DFT results

a shorted capacitor of polar (Pca21) Hf0.5Zr0.5O2 (001) between Ti-ended TiN(111) electrodes, 8 cation planes thick, ordered alloy, rock-salt TiN strained to fit the film, single domain, polarization counted from cubic fluorite, with Si in place of all the outermost cations at its top interface, polarized toward the top interface, at the interface that the polarization points toward; r²SCAN+rVV10 (remark: not checked against measurements; an interface reacted; the film reconstructed here); 2D density of O(film)···Ti(electrode) close contacts 21.5 per nm²; minimum distance between O in the film and Ti in the electrode 1.98 Å; average O(film)–Ti(electrode) bond length 2.12 Å; 2D density of Si(film)···Ti(electrode) close contacts 18.9 per nm²; minimum distance between Si in the film and Ti in the electrode 2.47 Å; average Si(film)–Ti(electrode) bond length 2.80 Å